We ran LAK on r²SCAN geometries on an In atom (neighbours O at 2.08, 2.14, 2.26 and 2.31 Å; nearest metal Zn at 3.21 Å; 1.8 Å from the defect) with the most spin in its sphere at an O vacancy (charge +1; the missing O was bonded to 1 In, 1 Ga and 1 Zn; nearest metals In at 1.8 Å, Zn at 2.1 Å, Ga at 2.8 Å, In at 3.0 Å and Ga at 3.3 Å) in amorphous InGaZnO4 of low density (5.24 g/cm³) (remark: a learned potential made the glass; this form is never the stable one in HSE06) and found that its integrated s spin density within the atom's PAW sphere is 0.164 electrons, its p-orbital spin population in the atom's PAW sphere is 0.091 electrons and its l = 2 spin population in the atom's PAW augmentation sphere is -0.001 electrons.
We ran LAK on r²SCAN geometries on a Zn atom (neighbours O at 1.89, 1.89, 1.97 and 2.27 Å; nearest metal Zn at 2.52 Å; 2.69 Å from the defect) at an O vacancy (charge +1; the missing O was bonded to 1 Ga and 3 Zn; nearest metals Ga at 1.7 Å, Zn at 1.9 Å, Zn at 2.2 Å, Zn at 2.7 Å and Zn at 3.3 Å) in amorphous GaZnO_x (Ga/Zn = 1/5) (remark: a learned potential made the glass; the structure isn't a minimum in HSE06; this form is never the stable one in HSE06) and found that its integrated s spin density within the atom's PAW sphere is -0.002 electrons, its p-orbital spin population in the atom's PAW sphere is -0.002 electrons and its l = 2 spin population in the atom's PAW augmentation sphere is 0.002 electrons.
When an O atom (neighbours Ga at 1.85 Å (which has 4 O), Ga at 1.86 Å (4 O), Ga at 1.88 Å (4 O); H at 2.22 Å; 2.22 Å from the defect) at interstitial H (charge 0; as H on metal; nearest metals Zn at 1.8 Å, Ga at 2.6 Å, Ga at 2.7 Å, Ga at 2.8 Å and Ga at 2.9 Å) in amorphous GaZnO_x (Ga/Zn = 1/1) is calculated with HSE06 on r²SCAN geometries (remark: a learned potential made the glass; this form is never the stable one in HSE06), the integrated s spin density within the atom's PAW sphere is 0.004 electrons and the p-orbital spin population in the atom's PAW sphere is 0.052 electrons.
We ran DFT (r2SCAN) on an O atom (neighbours Zn at 1.97 Å (which has 4 O), In at 2.15 Å (5 O), In at 2.19 Å (5 O), In at 2.34 Å (6 O); 2.63 Å from the defect) at an O vacancy holding two H (charge +1; as two H on metals; the missing O was bonded to 4 In and 1 Zn; nearest metals Zn at 1.9 Å, In at 2.4 Å, In at 2.6 Å, In at 2.8 Å and In at 2.8 Å) in amorphous In-Zn oxide (In:Zn = 5:1) (remark: a learned potential made the glass; the structure isn't a minimum in HSE06; this form is never the stable one in HSE06) and found that its integrated s spin density within the atom's PAW sphere is 0.002 electrons and its p-orbital spin population in the atom's PAW sphere is 0.056 electrons.